{"compound": "MoNiPd₄", "space_group": "P2/m, monoclinic", "method": "DFT (r2SCAN)", "electrons per atom (filled shells, Mo 4d)": 5.1, "band centre from the Fermi level (filled shells, Mo 4d) [eV]": -3.03, "electrons per atom (filled shells, Ni 3d)": 8.8, "band centre from the Fermi level (filled shells, Ni 3d) [eV]": -1.60, "electrons per atom (filled shells, Pd 4d)": 9.2, "band centre from the Fermi level (filled shells, Pd 4d) [eV]": -3.13}
{"compound": "Y2Ni3Ge2", "space_group": "C2/m", "method": "DFT (r2SCAN)", "electrons per atom (filled shells, Ge 4p)": 3.2, "band centre from the Fermi level (filled shells, Ge 4p) [eV]": -3.24}
{"compound": "AgAuSn₃", "space_group": "C2/c, monoclinic", "method": "DFT (r2SCAN)", "electrons per atom (filled shells, Sn 5p)": 2.6, "band centre from the Fermi level (filled shells, Sn 5p) [eV]": -3.25}
{"compound": "Ti₂Pt₉Sb", "space_group": "P4/mmm, tetragonal", "method": "DFT (r2SCAN)", "electrons per atom (filled shells, Sb 5p)": 3.2, "band centre from the Fermi level (filled shells, Sb 5p) [eV]": -5.72}
{"compound": "Sr3CdPdO6", "space_group": "R-3c", "method": "DFT (r2SCAN)", "electrons per atom (filled shells, Cd 4d)": 9.9, "band centre from the valence band top (filled shells, Cd 4d) [eV]": -6.97, "electrons per atom (filled shells, Pd 4d)": 7.9, "band centre from the valence band top (filled shells, Pd 4d) [eV]": -3.72, "electrons per atom (filled shells, O 2p)": 5.2, "band centre from the valence band top (filled shells, O 2p) [eV]": -2.05}
{"compound": "C2H3KN4O4", "space_group": "P21/c", "method": "r2SCAN+rVV10", "electrons per atom (filled shells, K 3p)": 6.0, "band centre from the valence band top (filled shells, K 3p) [eV]": -11.56, "electrons per atom (filled shells, C 2p)": 2.2, "band centre from the valence band top (filled shells, C 2p) [eV]": -5.23, "electrons per atom (filled shells, O 2p)": 4.5, "band centre from the valence band top (filled shells, O 2p) [eV]": -3.32}
{"compound": "RbLaPtO3", "space_group": "C2/m", "method": "DFT (r2SCAN)", "electrons per atom (filled shells, Pt 5d)": 8.3, "band centre from the valence band top (filled shells, Pt 5d) [eV]": -2.86, "electrons per atom (filled shells, O 2p)": 4.9, "band centre from the valence band top (filled shells, O 2p) [eV]": -3.55}
{"compound": "TlCeTeS", "space_group": "R3m, rhombohedral", "method": "r2SCAN+rVV10", "electrons per atom (filled shells, Tl 6s)": 1.9, "band centre from the valence band top (filled shells, Tl 6s) [eV]": -5.18, "electrons per atom (filled shells, Tl 6p)": 1.0, "electrons per atom (filled shells, Ce 5d)": 1.8, "electrons per atom (filled shells, Ce 4f)": 1.2, "band centre from the valence band top (filled shells, Ce 4f) [eV]": -0.21}
{"compound": "RbLiPuBr5", "space_group": "C2/c", "method": "r2SCAN+U", "electrons per atom (filled shells, Rb 4p)": 6.0, "band centre from the valence band top (filled shells, Rb 4p) [eV]": -9.89, "electrons per atom (filled shells, Pu 6d)": 1.8, "electrons per atom (filled shells, Pu 5f)": 5.2, "band centre from the valence band top (filled shells, Pu 5f) [eV]": -0.59, "electrons per atom (filled shells, Br 4p)": 5.5}
{"compound": "NbOF3", "space_group": "P212121", "method": "DFT (r2SCAN)", "electrons per atom (filled shells, Nb 4d)": 2.3, "band centre from the valence band top (filled shells, Nb 4d) [eV]": -3.44, "electrons per atom (filled shells, O 2p)": 4.7, "band centre from the valence band top (filled shells, O 2p) [eV]": -1.58, "electrons per atom (filled shells, F 2p)": 5.5, "band centre from the valence band top (filled shells, F 2p) [eV]": -2.45}
{"compound": "Rb₂KNp₂O₇", "space_group": "P-1, triclinic", "method": "r2SCAN+U", "electrons per atom (filled shells, Rb 4p)": 5.9, "band centre from the valence band top (filled shells, Rb 4p) [eV]": -10.31, "electrons per atom (filled shells, K 3p)": 6.0, "band centre from the valence band top (filled shells, K 3p) [eV]": -12.80, "electrons per atom (filled shells, Np 6d)": 1.6, "band centre from the valence band top (filled shells, Np 6d) [eV]": -3.85}
{"compound": "ScFe₄B", "space_group": "P6/mmm, hexagonal", "method": "DFT (r2SCAN)", "electrons per atom (filled shells, Sc 3d)": 1.9, "band centre from the Fermi level (filled shells, Sc 3d) [eV]": -2.11, "electrons per atom (filled shells, Fe 3d)": 6.8, "band centre from the Fermi level (filled shells, Fe 3d) [eV]": -2.59, "electrons per atom (filled shells, B 2p)": 2.8, "band centre from the Fermi level (filled shells, B 2p) [eV]": -4.08}
{"compound": "Ti₈MoGa₂", "space_group": "Immm, orthorhombic", "method": "DFT (r2SCAN)", "electrons per atom (filled shells, Ti 3d)": 2.9, "band centre from the Fermi level (filled shells, Ti 3d) [eV]": -1.31, "electrons per atom (filled shells, Mo 4d)": 5.6, "band centre from the Fermi level (filled shells, Mo 4d) [eV]": -2.06, "electrons per atom (filled shells, Ga 4s)": 1.2, "band centre from the Fermi level (filled shells, Ga 4s) [eV]": -6.79}
{"compound": "LaZrCo", "space_group": "P4/nmm", "method": "DFT (r2SCAN)", "electrons per atom (filled shells, La 5d)": 2.5, "band centre from the Fermi level (filled shells, La 5d) [eV]": -1.63, "electrons per atom (filled shells, La 4f)": 0.2, "band centre from the Fermi level (filled shells, La 4f) [eV]": -1.40, "electrons per atom (filled shells, Zr 4d)": 3.1, "band centre from the Fermi level (filled shells, Zr 4d) [eV]": -1.83}
{"compound": "Cs6Bi4O9", "space_group": "P-1", "method": "DFT (r2SCAN)", "electrons per atom (filled shells, O 2p)": 5.1, "band centre from the valence band top (filled shells, O 2p) [eV]": -1.47}
{"compound": "CeMn₂B₆", "space_group": "Immm, orthorhombic", "method": "DFT (r2SCAN)", "electrons per atom (filled shells, Ce 5d)": 2.2, "band centre from the Fermi level (filled shells, Ce 5d) [eV]": -4.00, "electrons per atom (filled shells, Ce 4f)": 1.1, "band centre from the Fermi level (filled shells, Ce 4f) [eV]": -0.85, "electrons per atom (filled shells, Mn 3d)": 5.7, "band centre from the Fermi level (filled shells, Mn 3d) [eV]": -2.72}
{"compound": "CaRh₁₂B₆", "space_group": "R-3m, rhombohedral", "method": "DFT (r2SCAN)", "electrons per atom (filled shells, Rh 4d)": 8.1, "band centre from the Fermi level (filled shells, Rh 4d) [eV]": -3.16, "electrons per atom (filled shells, B 2p)": 2.4, "band centre from the Fermi level (filled shells, B 2p) [eV]": -4.46}
{"compound": "Pt₂CoGa", "space_group": "I4/mmm, tetragonal", "method": "DFT (r2SCAN)", "electrons per atom (filled shells, Pt 5d)": 9.0, "band centre from the Fermi level (filled shells, Pt 5d) [eV]": -3.89, "electrons per atom (filled shells, Co 3d)": 7.7, "band centre from the Fermi level (filled shells, Co 3d) [eV]": -2.39, "electrons per atom (filled shells, Ga 4s)": 1.2, "band centre from the Fermi level (filled shells, Ga 4s) [eV]": -7.68}
{"compound": "TmAsSe", "space_group": "Pnma, orthorhombic", "method": "DFT (r2SCAN)", "electrons per atom (filled shells, Tm 5d)": 2.0, "electrons per atom (filled shells, As 4s)": 1.7, "band centre from the Fermi level (filled shells, As 4s) [eV]": -10.90, "electrons per atom (filled shells, As 4p)": 3.4, "electrons per atom (filled shells, Se 4p)": 4.6, "band centre from the Fermi level (filled shells, Se 4p) [eV]": -2.89}
{"compound": "ZnCoIrO6", "space_group": "P-31c", "method": "r2SCAN+U", "electrons per atom (filled shells, O 2p)": 4.8, "band centre from the Fermi level (filled shells, O 2p) [eV]": -3.70}
{"compound": "Mg₂Pd₃As₂", "space_group": "C2/m, monoclinic", "method": "DFT (r2SCAN)", "electrons per atom (filled shells, Pd 4d)": 9.4, "band centre from the Fermi level (filled shells, Pd 4d) [eV]": -3.38, "electrons per atom (filled shells, As 4s)": 1.7, "band centre from the Fermi level (filled shells, As 4s) [eV]": -11.50, "electrons per atom (filled shells, As 4p)": 4.0, "band centre from the Fermi level (filled shells, As 4p) [eV]": -3.89}
{"compound": "YSc2", "space_group": "R-3m", "method": "DFT (r2SCAN)", "electrons per atom (filled shells, Y 4d)": 2.3, "band centre from the Fermi level (filled shells, Y 4d) [eV]": -1.05, "electrons per atom (filled shells, Sc 3d)": 1.8, "band centre from the Fermi level (filled shells, Sc 3d) [eV]": -0.85}
{"compound": "SrNiRhAs₂", "space_group": "I-4m2, tetragonal", "method": "DFT (r2SCAN)", "electrons per atom (filled shells, Ni 3d)": 8.9, "band centre from the Fermi level (filled shells, Ni 3d) [eV]": -2.05, "electrons per atom (filled shells, Rh 4d)": 8.4, "band centre from the Fermi level (filled shells, Rh 4d) [eV]": -3.15, "electrons per atom (filled shells, As 4s)": 1.7, "band centre from the Fermi level (filled shells, As 4s) [eV]": -11.86}
{"compound": "Na2AgNiBr6", "space_group": "P1", "method": "r2SCAN+U+rVV10", "electrons per atom (filled shells, Ag 4d)": 9.7, "band centre from the valence band top (filled shells, Ag 4d) [eV]": -3.18, "electrons per atom (filled shells, Ni 3d)": 8.3, "band centre from the valence band top (filled shells, Ni 3d) [eV]": -3.58, "electrons per atom (filled shells, Br 4p)": 5.5, "band centre from the valence band top (filled shells, Br 4p) [eV]": -1.76}